Computed values

With r²SCAN+rVV10//rev-vdW-DF2, we obtain for MeCp adsorbed on Al-terminated D023-ZrAl3(110) (remark: the same calculation in rev-vdW-DF2 missed its lab check) a formation energy (reference species: CH4(g), H2(g)) of 6.08 eV.
Calculations on amorphous HfO2 with one added Ti atom (charge 0, mean over cells' lowest sites) with r2SCAN meta-GGA (remark: a learned potential made the glass; an electronic state is unsure) yield a QB(Ti) of 1.38 e and a spin moment of the whole cell (N↑ − N↓) of 1 μ_B.
Calculations on the F-43m GaSb host with germanium incorporated at 1.56% of the gallium lattice positions (2.7×10²⁰ cm⁻³) (periodic array of neutral dopants, at the undoped r2SCAN+rVV10 lattice, no spin-orbit coupling) with LAK on r²SCAN geometries (remark: not checked against measurements) yield a number of conduction electrons per impurity atom of 1.
Calculations on the product complex of the gas-phase ligand exchange Rh(hfac)(CO)2 + AlH(CH3)2 → RhH(CO)2 + Al(hfac)(CH3)2 (singlet; hfac: hexafluoroacetylacetonate) with ωB97X-D3(BJ) yield a separation of the aluminum and oxygen atoms between which the reaction forms a bond of 1.88 angstrom and a MBO(Al–O) for the bond formed during the reaction of 1.29.
With PBEsol ΔSCF on r²SCAN+rVV10 geometries, we obtain for an F atom (bonded to Al of the surface) of reacted hexafluoroacetylacetone (enol) (split into C5H2F5O2 (on Al and N) and F (on Al)) on clean (10-10) surface of AlN (coverage 1.08 per nm²) (remark: not checked against measurements; other products may be lower) a core-level F 1s binding-energy shift (relative to F bonded to C in gaseous Hhfac, F-C 1.35 Å) of -5.60 eV.
Calculations on the band of the antisymmetric Mo-O stretch of O bonded to Mo (mixed with the bend of OH bonded to Si; one mode per cell) at the reacting site after the step O-H* + MoO2Cl2 → O-MoO2Cl* + HCl on OH/Si(111) at 1 ML coverage (one OH atop each surface Si) (1.2 nm² cell) with r²SCAN+rVV10 (remark: not checked against measurements; an idealized termination; the product may have lower forms) yield an infrared intensity per cell for polarization perpendicular to the surface of 5.8 km/mol.
With LAK on r²SCAN geometries, we obtain for cubic BN (F-43m) containing 5.3×10²¹ cm⁻³ substitutional Sn on B sites (6.25% site fraction) (periodic array of neutral dopants, at the undoped r2SCAN lattice, no spin-orbit coupling) (remark: not checked against measurements; the Fermi level is uncertain) an εF − εc of 0.953 eV.
With binary-encounter-Bethe (BEB) theory on G0W0 levels//ωB97X-D3(BJ), we obtain for gaseous CuCl(NH2) (name: amidochlorocopper) (remark: not checked against measurements) a rate coefficient for ionization by electron impact (Maxwell–Boltzmann distribution, k_BT_e = 2 eV) of 2.2e-16 m³/s, a rate coefficient for ionization by electron impact (Maxwell–Boltzmann distribution, k_BT_e = 3 eV) of 1.8e-15 m³/s, a rate coefficient for ionization by electron impact (Maxwell–Boltzmann distribution, k_BT_e = 5 eV) of 1.2e-14 m³/s and a rate coefficient for ionization by electron impact (Maxwell–Boltzmann distribution, k_BT_e = 10 eV) of 6e-14 m³/s.
Calculations on the boron interstitial in quartz (SiO2) (P3221, No. 154) (net spin 0 μB at charge +3 and 1 μB at charge +2) with r2SCAN meta-GGA (remark: one charge is never the lowest (negative U); an unsure charge correction; the carrier changes its orbital on the way; one vibration describes it poorly; from an extrapolated curve; such barriers missed their lab check, and real ones can be far lower) yield an activation barrier for capture of an electron at charge +3, Marcus model of 0.06 eV and an activation barrier for capture of a hole at charge +2, Marcus model of 0.04 eV.
With LAK on r²SCAN geometries, we obtain for the 90 O atoms in a-InGaZnO (In:Ga:Zn = 1:1:2) (defect-free, quenched sample 7) (remark: such values missed their lab check; a learned potential made the glass) an avg. ¹⁷O QCC magnitude (C_Q, all sites) of 3.31 MHz, a mean absolute ¹⁷O quadrupolar coupling constant C_Q over the 40 sites coordinated by 3 metal atoms of 4.48 MHz and a mean absolute ¹⁷O quadrupolar coupling constant C_Q over the 49 sites coordinated by 4 metal atoms of 2.34 MHz.
With LC-ωPBE-D3(BJ)/SMD//B3LYP-D4, we obtain for the Si-N hydrolysis step in acidic wet etching of SiCN (modeled by the SiF3-NHCH3 cluster) with aqueous H3O⁺ (3 further explicit waters, etchant at 1 mol/L, associative path) (remark: this method missed its lab check; probably too high, as the hydronium must stay beside the bond) a free energy of the product complex with respect to the isolated reactants at 25 °C of -70.9 kJ mol⁻¹.
With r2SCAN meta-GGA, we obtain for an O atom (neighbours Zn at 1.95 Å (which has 4 O), Zn at 2.00 Å (4 O), Zn at 2.05 Å (5 O), In at 2.34 Å (5 O); 2.66 Å from the defect) at an O vacancy holding one H (charge -1; as H on metal; the missing O was bonded to 1 In, 1 Ga and 1 Zn; nearest metals Ga at 1.8 Å, Zn at 1.9 Å, Zn at 2.5 Å, In at 2.7 Å and Ga at 3.6 Å) in a-InGaZnO (In:Ga:Zn = 2:1:2) (remark: not checked against measurements; a learned potential made the glass; it may ionize in a larger cell; metals trap two of the electrons, and in HSE06 such forms are almost never as stable as charge +1; without the cell's charged background, about 0.2 eV higher per unit of positive charge; with the core hole its sign may differ) an initial-state O 1s core-level binding energy shift relative to the O average in the defect-free film of -0.45 eV and an initial-state contribution to the O 1s binding energy shift, referenced to the same atom with no defect present of -0.55 eV.